DFT results

With vdW-DF2, we obtain for Zn2SrBaSiGe (No. 156) a density of states within about 0.2 eV of the Fermi level of 0.220 states/eV per atom.